First-principles data

Within rev-vdW-DF2, an ordered monolayer of the thiol C11H24OS (R-SH → RS* + H*, R = 11-hydroxyundecyl, H* on a surface anion) on uncovered (110) surface of SnO2 with the rutile structure (3.11 molecules/nm², 2 per cell) (remark: not checked against measurements; sensitive to the slab's thickness) is found to have a ΔE_rxn per molecule (vs uncoated surface + gas, negative if favourable) of -2.77 eV and a reaction energy per unit area relative to the uncoated surface and gas-phase molecules (negative = favorable) of -8.6 eV/nm².

Within DD-r2SCAN + one-dimensional multiphonon theory with HSE06 coupling, Ga-site Al neighboring the O self-interstitial (Al_Ga–O_i) in IGZO (InGaZnO4) (P2/m) (ordered cation arrangement, net magnetization 1 μB (q = -1), 0 μB (q = -2), local-minimum rather than ground-state structure for q = -2) (remark: one charge is never the lowest (negative U); the pair isn't bound at some charges; one vibration describes it poorly; such values missed their lab check badly, and real capture can be far faster) is found to have a direct multiphonon-emission cross section for conduction-band electron capture at room temperature, q = -1 of 1.4e-18 cm².

Within r²SCAN, an ordered alloy with B substituting for 1 of 8 Ga atoms in gallium nitride (GaN) (P6_3mc) (wurtzite-type, uncharged Ga7BN8 cell in space group P3m1, [0001] tensile loading with all other stresses relaxed to zero) is found to have a strain energy at 8.4% tensile strain of 81.9 meV/atom, a strain energy at 8.8% tensile strain of 87.1 meV/atom and a strain energy at 10% tensile strain of 103.8 meV/atom.

An ordered monolayer of the carboxylic acid C13H23F3O2 (R-COOH → RCOO* + H*, R = 12,12,12-trifluorododecyl, H* on a surface anion) on clean AlN(10-10) surface (2.59 molecules/nm², 2 per cell) was studied in rev-vdW-DF2, where its tail gauche bond count equals 0 per cell, its average number of molecule–surface bonds equals 2 per molecule and its mean bond length between adsorbate O and surface Al equals 1.87 Å.

Within RPBE//r2SCAN+rVV10, the reaction Te (adatom) + P (top layer) → Te (top layer) + P (adatom) (an adatom's exchange into the top layer) on InP(110) clean surface (1.47 nm² surface cell) (remark: not checked against measurements) is found to have a reaction energy, E(products) − E(reactants) of 0.23 eV.

Within ωB97X-D3(BJ), the product complex of the gas-phase ligand exchange Sb(N(CH3)2)3 + SiH2Cl2 → Sb(N(CH3)2)2Cl + SiH2ClN(CH3)2 (spin-zero state) is found to have a Si-N internuclear distance for the bond formed in going from reactants to products of 1.72 Å and a MBO of the Si–N bond that forms in the reaction of 1.04.

A Zn atom (bonded to 4 O; 3.89 Å from the defect) at an O vacancy holding two H (charge 0; as two H on metals; the missing O was bonded to 1 Ga and 3 Zn; nearest metals Ga at 1.6 Å, Zn at 2.1 Å, Zn at 2.2 Å, Zn at 3.0 Å and Zn at 3.5 Å) in a-Ga-Zn-O (cation ratio Ga:Zn = 1:5) was studied in HSE06 on r2SCAN geometries (remark: such values missed their lab check; a learned potential made the glass; includes a lasting rearrangement of the glass), where its C_Q(⁶⁷Zn) equals 23.5 MHz.

Within r2SCAN ΔSCF on r2SCAN+rVV10 geometries, a surface O atom (bonded to Hf, and to Co of the adsorbate; accepting an H bond from O; 0.1 Å below the adsorbate-free surface's top heavy atom) beside the adsorbed product of the step O-H* + CoCp2 → O-Co(C5H5)* + CpH on hydroxylated monoclinic HfO2(-111), with 2.3 terminal OH and 2.3 bridging OH per nm² (coverage 0.76 per nm²) (remark: its lab check passed, but had no case like this; the product may have lower forms) is found to have an O 1s core-level shift excluding final-state screening, relative to the same line of the substrate of -0.92 eV.

a Mo vacancy near the interface of amorphous HfO2 on monolayer MoS2 (z = 3.0 Å into the ML MoS2 from interface 1, site with 6 S nearest neighbours) was studied in HSE06+D3(BJ) (remark: one site in one model; the carrier is trapped on other atoms nearby; this method missed its lab check), where its a_iso (95Mo, atom with the most spin, q = -1) equals 50.1 MHz.

Within BEEF-vdW on rev-vdW-DF2 geometries, an ordered monolayer of the thiol C18H38S (R-SH → RS* + ½ H2, R = octadecyl) on pristine (0001) facet of Ti (4.49 molecules/nm², 1 per cell) (remark: not checked against measurements; r2SCAN+rVV10's magnetism here may be an artefact; without spin, though the layer may be magnetic) is found to have a ΔE_rxn per molecule (vs uncoated surface + gas, negative if favourable) of -3.55 eV.

Within r2SCAN molecular dynamics, one impact of a neutral 50 eV Ar atom on β-Si3N4(0001), bare and reconstructed (tilted 75° from normal incidence, impact parameter 1.55 Å relative to N 0.5 Å under the top and 1.64 Å relative to Si 0.9 Å under the top, 0 K) (remark: not checked against measurements; one trajectory, not a mean) is found to have a number of ruptured substrate bonds in the final configuration of 0.00.

Within ωB97M-V/C-PCM//B3LYP-D4, the aqueous cleavage of the Si-N bond of Si(OPO(OH)2)(OH)2-NHSiH3 (a cluster model of nitride in phosphoric acid) by water (helped by NH3) (associative pathway, 3 additional explicit waters, etchant concentration 1 mol/L) (remark: this method missed its lab check) is found to have a Gibbs energy change ΔG for forming the prereaction complex from the separated reactants at 25 °C of -46.2 kJ mol⁻¹, a ΔG at 25 °C from the separated reactants to the first transition state (Si–O bond formation with hydrogen transfer) of 16.6 kJ mol⁻¹, a G_rel of the intermediate (adduct, 25 °C, separated reactants as reference) of -37.6 kJ mol⁻¹, a Gibbs free energy of TS2 (Si–N bond cleavage) relative to the separated reactants at 25 °C of -38.3 kJ mol⁻¹ and a G(product complex) − G(separated reactants) at 25 °C of -74.7 kJ mol⁻¹.

Within r²SCAN, vacancy-mediated Ir diffusion in titanium aluminum nitride (TiAlN2) (I4_1/amd) (ordered compound, not a random alloy, X_N–V_N pair (X = migrating atom)) (remark: not checked against measurements) is found to have a solute–vacancy binding energy (positive = attractive) of 1.39 eV.

O-site C (CO) in alpha-alumina (R-3c) (spin-polarized, total moment 0 μB at charge state +2 and 1 μB at charge state +1) was studied in r²SCAN (remark: it has rearranged away from the named sites; a lower electronic state was found; one charge is never the lowest (negative U); from an extrapolated curve; such barriers missed their lab check, and real ones can be far lower), where its Eb,n (classical, CC diagram, q = +2 before capture) equals 0.10 eV.

gaseous Sb(OH)(OiPr) (name: hydroxo(isopropoxo)antimony) was studied in ωB97M-V//ωB97X-D3(BJ) (remark: not checked against measurements), where its EA_ad equals 1.19 eV.

Within harmonic transition-state theory on RPBE//rev-vdW-DF2, decomposition of Al(CH3)2Cl* to Al(CH3)Cl* + CH3* on θ-phase CuAl2(001) with Al termination and a dmap precoverage of 2.2/nm² (1.83 nm² cell, dmap: 1-dimethylamino-2-propoxide) (remark: the surface itself rearranges; the layer rearranges into a higher form than its reference, and a lower one may exist; getting through the layer probably has a higher barrier; may be too fast, as any rise to the separated fragments isn't counted) is found to have a log10(k1/s⁻¹), forward step, T = 200 °C of 4.2, a log10(k1/s⁻¹), forward step, T = 300 °C of 5.7, a log10(k1/s⁻¹), forward step, T = 400 °C of 6.8 and a base-10 logarithm of the reaction probability per incident gas molecule at 300 °C, if not blocked by the layer of -9.6.

a bilayer of boron phosphide on MoSSe (Se-Mo-S from the bottom) sliding from AbA Bc to AbA Ca stacking (sites lettered from the bottom, anions in capitals, strained to a common lattice) was studied in LDA (remark: not checked against measurements; only one of the two stackings is stable, so it can't switch), where its change in the electrostatic potential step (top vacuum minus bottom vacuum) equals -7.0 mV and its switchable 2D polarization (half the absolute change in out-of-plane dipole moment per unit area) equals 0.031 pC/m.

Within ωB97M-V/SMD//B3LYP-D4, the first intermediate in the aqueous cleavage of the Si-N bond of Si(NH2)(OH)2-NH2 (a cluster model of silicon nitride) by HF with H3PO4 (3 further explicit waters, etchant at 1 mol/L, its parts already together, associative path; at this point: adduct) is found to have a Si(central)–N(leaving) Wiberg index of 0.47, an IAO partial charge of the central Si of 1.85 e and a charge of the departing N atom in the intrinsic atomic orbital basis of -0.77 e.

Ir on Al's site in Al7BN8 (Cm) (an ordered alloy, on the 4b site with 4 N neighbours at a mean 1.90 Å, with the pure elements as reservoirs) was studied in HSE06 (remark: a hybrid suits this metal reservoir poorly; not checked against measurements), where its E_form at the VBM (q = -1) equals 9.50 eV, its E_form at the VBM (q = -2) equals 12.84 eV, its E_form at the VBM (q = -3) equals 16.93 eV and its E_form at the VBM (q = -4) equals 21.34 eV.

Within PBEsol on r2SCAN geometries, an P atom inserted into amorphous Ni50Ta50 (largest-void insertion with ionic relaxation, mean of the per-site values) (remark: not checked against measurements; a learned potential made the glass) is found to have an E_sol vs. bulk P of -1.65 eV and a solution energy at the transition state of the lowest-barrier hop (bulk P reference) of -0.47 eV.

Within HSE06 on r2SCAN geometries, a Ga atom (bonded to 5 O; 2.11 Å from the defect) at an O vacancy holding one H (charge +1; as H on metal; the missing O was bonded to 3 Ga and 1 Zn; nearest metals Ga at 1.7 Å, Ga at 2.1 Å, Ga at 2.3 Å, Zn at 2.8 Å and Ga at 3.5 Å) in a-Ga-Zn-O (cation ratio Ga:Zn = 5:1) (remark: such values missed their lab check; a learned potential made the glass) is found to have a gallium-71 quadrupolar coupling C_Q of 21.8 MHz.

Within PBEsol, the band of the O-H stretch of weakly hydrogen-bonded OH bonded to Si (the lower in wavenumber of 2 such; one mode per cell) at the reacting site after the step O-SiMe3* + AlMe3 → O-AlMe2* + SiMe4 (earlier: SiMe3(NMe2) binds at O-H and loses NMe2 as HNMe2) on alpha-cristobalite SiO2 (101) surface carrying 4.9 × 10¹⁴ single silanols/cm² (cell area 1.6 nm²) (remark: not checked against measurements; the product may have lower forms; rough, from few k-points) is found to have an IR band intensity per simulation cell (sum over both field directions parallel to the surface) of 490 km/mol.

Within r2SCAN+rVV10, a parallel bilayer of CdI2-type ZnCl2 on PtS2 sliding from AbC AbC to AbC BcA stacking (stacking order: bottom → top, anions: uppercase, in-plane lattices: strained to match) (remark: not checked against measurements; rough, as the fitted sliding curve is poor) is found to have an interlayer slip barrier from AbC BcA stacking of 13.87 meV per unit cell, a sliding barrier per area (out of AbC BcA stacking) of 1.288 meV/Å² and a sliding barrier starting from the AbC AbC stacking configuration of 11.49 meV per unit cell.

Ge-site Hf neighboring a Ge vacancy (HfGe–VGe) in hexagonal germanium dioxide (ground-state configuration in each charge state) was studied in HSE06 (remark: the supercell may bias an open shell's anisotropy; depends on the cell's size; not checked against measurements), where its defect level E(0/-1) − Ev, hydrostatic strain with ΔV/V₀ = -1.5% equals 2.891 eV, its defect level E(0/-1) − Ev, hydrostatic strain with ΔV/V₀ = +1.5% equals 2.737 eV, its ε(0/-1) − E_VBM at -2% biaxial (001) strain equals 3.179 eV, its ε(0/-1) − E_VBM at +2% biaxial (001) strain equals 2.432 eV, its ε(0/-1) − E_VBM for the lowest-energy orientation under [100] uniaxial stress at -1% strain equals 2.865 eV and its ε(0/-1) − E_VBM for the lowest-energy orientation under [100] uniaxial stress at +1% strain equals 2.715 eV.

Within PBEsol, Mo diffusion in bulk hcp Ru (remark: the same calculation in r2SCAN missed its lab check) is found to have a diffusion barrier of the Mo_RuV_Ru pair of 2.52 eV.

Within HSE06, N on Si's site near the interface of pseudomorphic Si0.75Ge0.25 on Si(001) (in Si0.75Ge0.25, 2.4 Å from interface 1, bonded to 4 Si atoms) (remark: one site in one model; this method missed its lab check) is found to have an a_iso (29Si, atom with the most spin, q = 0) of -250.7 MHz.

Within PBEsol, diffusion of the pair of substitutional Al and a vacancy on Ta sites along the (11-22) twin boundary in WC-type TaN (remark: not checked against measurements; not relaxed in its magnetic state) is found to have a defect formation energy at the boundary minus that of the same defect in bulk TaN of -2.56 eV.

Within PW6B95-D3(BJ)//ωB97X-D3(BJ), the product complex of the gas-phase abstraction Ru(EtCp)(dmpd) + F → Ru(cyclo[C(CHCH3)CHCHCHCH])(dmpd) + HF (doublet; dmpd: 2,4-dimethylpentadienyl) (remark: not checked against measurements) is found to have a 298 K enthalpy referenced to the isolated reactants of -228.7 kJ mol⁻¹.

HCl-mediated Al–Sb bond scission in the AlSb model cluster AlCl2(H2O)-SbH2 in water (microsolvated by 3 additional H2O, c(preassociated etchant) = 1 mol/L, direct path without an adduct) was studied in r2SCAN-D4/SMD//B3LYP-D4 (remark: this method missed its lab check; the metal has fewer neighbors than in many solids, so may react far more easily than its film; the metal may hold too few waters; ωB97M-V's barriers on metals are below measured ones), where its largest free energy barrier at 25 °C measured from the reactants or any preceding minimum equals 62.6 kJ mol⁻¹ and its base-10 logarithm of the per-bond Eyring rate in s⁻¹ at 25 °C and a pre-associated etchant concentration of 1 mol L⁻¹ equals 1.8.

The etch step (*Si)(*SiH)2Si• + BCl3(g) → (*Si)(*SiH)2SiCl + BCl2(g) (the dangling bond taking Cl from BCl3) on Si(110), with one H on each top Si atom (1.25 nm² cell) was studied in transition-state theory on HSE06-D3(BJ)//r2SCAN+rVV10 with a CCSD(T) cluster correction (remark: this method missed its lab check on barriers; semilocal DFT tends to lower or remove radicals' barriers; the products lie above the transition state), where its log10 of the reaction rate per free site in s⁻¹ from the gas phase at 1 Torr and 25 °C equals -12.3, its log10 of the reaction rate per free site in s⁻¹ from the gas phase at 1 Torr and 250 °C equals -6.0, its log10 of the reaction rate per free site in s⁻¹ from the gas phase at 1 Torr and 600 °C equals -2.5, its common logarithm of the rate coefficient in s⁻¹ for crossing the barrier from the adsorbed state at 25 °C equals -6.4, its common logarithm of the rate coefficient in s⁻¹ for crossing the barrier from the adsorbed state at 250 °C equals 1.7 and its common logarithm of the rate coefficient in s⁻¹ for crossing the barrier from the adsorbed state at 600 °C equals 6.1.

two GaSe-type In2SeTe layers, Se-In-In-Te (from the bottom) on Te-In-In-Se (from the bottom), AbbA BaaB stacked (site letters run upward through the stack, cations lowercase and anions uppercase) was studied in rev-vdW-DF2 (remark: not checked against measurements; sensitive to the choice of valence shells), where its interlayer distance between facing atomic planes equals 3.031 Å.

Within r2SCAN+rVV10, a shorted capacitor of wurtzite Al0.86Sc0.14N (0001) between N-ended TaN(111) electrodes (8 cation planes thick, ordered alloy with zigzag chains of the rarer cation, rock-salt TaN strained to fit the film, abrupt single-domain model) (remark: not checked against measurements) is found to have a lowest eigenvalue of the in-plane strain tensor of the electrode matched to the film (tension positive) of 2.0 % and a maximum principal strain of the electrode matched to the film (tensile positive) of 2.3 %.